{"formula": "Mn3Al3Si2Ge", "sg": "Fmm2", "xc": "SevenNet-0 (machine-learned potential)", "B_0 [GPa]": 158}
{"formula": "CoAl6Ge2", "sg": "P-62m", "case": "(10-10) surface plane, 11.5 Å thick", "xc": "PET-OMat-S (machine-learned potential)", "E_surf [J/m^2]": 0.7}
{"formula": "Hf2ZrNbN4", "sg": "I-4m2", "case": "neutral N interstitial, 32-atom cell", "xc": "SOGGA", "density of electronic states g(E) within roughly 0.4 eV on either side of the Fermi level [states/eV per atom]": 0.333}
{"formula": "Sc2CoSnO6", "sg": "R3", "case": "N_O (site 1 of 2), 1 of 24 replaced", "xc": "r²SCAN+rVV10", "net μ_spin per cell [μ_B]": 13, "maximum atom-resolved spin moment [μ_B]": 2.843}
{"formula": "Ta3NbIr8", "sg": "P1", "xc": "PBEsol", "cell volume per atom [A^3/atom]": 15}
{"formula": "Ga3AlAs4", "sg": "P3m1", "case": "(11-20) surface plane, 4.0 Å thick", "xc": "r2SCAN", "CBM depth below vacuum [eV]": 3.7}
{"formula": "Tl5Cl3Br2", "sg": "C2/m", "xc": "PBEsol", "calculated direct band gap [eV]": 2.006}
{"formula": "ZrPd2O6", "sg": "P-31m", "case": "Ag_Pd, 1 of 6 replaced", "xc": "PBEsol", "remark": "doubtful", "net μ_spin per cell [μ_B]": 0.462, "maximum atom-resolved spin moment [μ_B]": 0.159}
{"formula": "indium(II) sulfide (InS)", "sg": "R-3m", "case": "nanosheet, thickness 1 layer", "xc": "r²SCAN+D3(BJ)", "CBM depth below vacuum [eV]": 4.4}
{"formula": "ZrSiC2", "sg": "P3m1", "case": "V_Si^0, 36-atom cell, chemical potentials of the pure elements", "xc": "r2SCAN", "formation enthalpy [eV]": 6.4}
{"formula": "η2-AlCu", "sg": "C2/m", "case": "bismuth substituting for aluminum (next to 5 Al and 6 Cu), on 1 of 15 sublattice sites", "xc": "HISS", "density of electronic states g(E) within roughly 0.4 eV on either side of the Fermi level [states/eV per atom]": 0.198}
{"formula": "TiAl3-type Pd3In", "sg": "I4/mmm", "case": "Ga_In, 1 of 8 replaced", "xc": "HSE06", "substitutional energy [eV]": 0.1}